Calculated properties

Within HSE, neutral interstitial Te in Zn₄Mg₄S₅Te₃ (P3m1, trigonal) (calculated in a cell of 64 atoms) is found to have a calculated max. energy gap near EF of 1.233 eV and a calculated energy gap between occupied and unoccupied states of 1.233 eV.
The (101̄0) surface plane of TaYN₂ (R3̄m, rhombohedral) (film thickness 4.6 Å) was studied in r2SCAN+SOC, where its work function Φ equals 3.5 eV.
Mg₃Hg₂STe₂Se₂ (Pm, monoclinic) was studied in r²SCAN, where its average volume per atom equals 29 Å^3/atom.
Within r2SCAN+D3(BJ)-ATM, the (110) surface plane of Zr₈N₃O₂ (C2/m, monoclinic) (film thickness 5.5 Å) is found to have a specific surface energy of 2.1 J/m^2.
The (110) surface plane of Zn₄PtY₅ (P4/mmm, tetragonal) (film thickness 10.0 Å) was studied in r²SCAN, where its work function Φ equals 3.5 eV.
Within GGA-PBEsol, a neutral vacancy on the N sublattice (site 1 of 3) in AlGaBN₃ (Cmc2₁, orthorhombic) (calculated in a cell of 24 atoms) (remark: doubtful) is found to have a net magnetic moment of the simulation cell (spin only) of 0.141 μB and a largest single-site spin moment (m_max) of 0.012 μB.
A neutral La interstitial in MgLa2Rh4Si3 (P-4m2) (30-atom cell, from the pure elements) was studied in GGA-PBEsol, where its formation energy E_f equals 3.4 eV.
Within r2SCAN+rVV10+SOC, the (010) surface of AgGaO2 (Pna21) (7.1 Å film) (remark: doubtful: it includes the strain energy of another functional's geometry) is found to have a specific surface energy of 1.4 J/m^2.
Within PET-OMat-S (machine-learned potential), the (11-20) surface of Ti4NiGaN2 (P-6m2) (7.4 Å film) is found to have a specific surface energy of 2.0 J/m^2.
Within N12, GaAl₃Pt₂Rh₄Ir₂Mn₄ (Fmm2, orthorhombic) is found to have a magnetic moment per atom of 1.1 μ_B/atom.
Within PET-MAD-S 1.6 (machine-learned potential), Ga₆As₅N (P31m, trigonal) is found to have a longitudinal sound speed in the polycrystalline material of 5.036 km/s, a shear sound speed (polycrystalline) of 2.933 km/s and an elastic Debye temperature θD of 354.4 K.
Within GGA-PBEsol, the (112̄0) surface plane of Sc₂SiS (R3̄m, rhombohedral) (film thickness 9.2 Å) is found to have a specific surface energy of 1.5 J/m^2.
A neutral vacancy on the H sublattice in tetragonal H₄NI (calculated in a cell of 48 atoms) was studied in vdW-DF2, where its net magnetic moment of the simulation cell (spin only) equals 0.999 μB and its largest single-site spin moment (m_max) equals 0.307 μB.
A Sn atom occupying a Ga lattice site in Ga₂ZrSc₂ (P4/mbm, tetragonal) (1 out of 12) was studied in MS1, where its D(E) averaged from about 0.4 eV below to about 0.4 eV above EF equals 1.069 states/eV per atom.
The (100) surface plane of AuNiPdTi (I4̄m2, tetragonal) (film thickness 5.8 Å) was studied in optB86b-vdW, where its D(E) averaged from about 0.2 eV below to about 0.2 eV above EF equals 0.969 states/eV per atom.
Within HSE, Sn₂SiSeS₃ (Cm, monoclinic) is found to have an average volume per atom of 29 Å^3/atom.
TiCdTeO₆ (P312, trigonal) was studied in HSEsol, where its calculated band-gap energy equals 3.8 eV.
Within r²SCAN, AlCuPt₂ (I4/mmm, tetragonal) is found to have an a-axis lattice constant of 4.002 Å and a c-axis length of 6.869 Å.
Within HSE, a neutral Mg-on-Rh antisite defect (site 2 of 4) in Rh₈LaMg₃ (Cm, monoclinic) (pure-element reservoirs, 36-atom supercell) (remark: doubtful: it includes the strain energy of another functional's geometry) is found to have a formation energy E_f of -0.2 eV.
Within HSE, a Sb atom occupying a vanadium lattice site (12-fold site) in V₅S₄ (I4/m, tetragonal) (1 out of 15) is found to have a D(E) averaged from about 0.4 eV below to about 0.4 eV above EF of 0.406 states/eV per atom.
Cd substituting for Zn (site 2 of 2) in MgSnZn2O4 (Cm) (1 in 8) was studied in PET-OMat-S (machine-learned potential), where its substitution energy E_sub equals 0.6 eV.
The (010) surface of CsHg2InSe4 (I222) (12.6 Å film) was studied in HSE, where its specific surface energy equals 0.1 J/m^2.
Zn₆Hg₃CdS₁₀ (Pm, monoclinic) was studied in M06-SX, where its calculated band-gap energy equals 1.9 eV.
BiSbS₃ (C2/m, monoclinic) was studied in GW (G0W0@r2SCAN), where its calculated minimum vertical band gap equals 1.699 eV.